Simulation summary

| compound | space group | case | functional | remark | result |
|---|---|---|---|---|---|
| Ni2Al3 | No. 164 | yttrium diffusion by exchange with a vacancy, substitutional on the Al site, paired with an Al vacancy, chemical potentials limited by the elemental phases or spontaneous vacancy formation, competing compounds neglected | PBEsol on r2SCAN geometries | the same calculation in r2SCAN missed its lab check; diffusion in real samples may be far faster | activation energy for diffusion including vacancy formation in the nickel-rich limit 2.50 eV; activation energy for diffusion including vacancy formation in the aluminum-rich limit 3.53 eV |
| β-Ga2O3 | No. 12 | potassium-on-gallium substitution, charge +2, spin 2, on the Ga site with 4 O at a mean 1.84 Å, about C1 symmetry, nucleus: K with 5 O at 2.23 to 3.12 Å, part of the defect, 2.23 Å from the atom with the most spin | HSE06 | a lower, rearranged state exists; the ground state is unsure; the isotropic part lacks core polarization | potassium-39 hyperfine principal value, smallest by magnitude 9.75 MHz; ³⁹K A_yy (principal hyperfine value intermediate in magnitude) 12.6 MHz; ³⁹K A_zz (principal hyperfine value of largest magnitude) 14.9 MHz |
| amorphous In-Zn oxide (In:Zn = 1:5) | - | In atom (bonded to 5 O at 2.08 to 2.28 Å), defect-free, quenched sample 3 | LAK on r2SCAN geometries | such values missed their lab check, which had only other elements; a learned potential made the glass | ¹¹⁵In C_Q 347 MHz |
| a-InGaZnO (In:Ga:Zn = 1:1:4) | - | O atom (bonded to 1 Ga and 3 Zn; 3.27 Å from the defect) at an O vacancy holding one H (charge -1; as H on metal; the missing O was bonded to 1 Ga and 2 Zn; nearest metals Ga at 1.6 Å, Zn at 1.7 Å, Zn at 2.3 Å, Zn at 3.1 Å and Zn at 3.2 Å) | r2SCAN | such values missed their lab check; a learned potential made the glass; metals trap two of the electrons, and in HSE06 such forms are almost never as stable as charge +1 | electric quadrupole coupling constant C_Q of the O-17 nucleus -3.17 MHz; EFG tensor asymmetry 0.34 |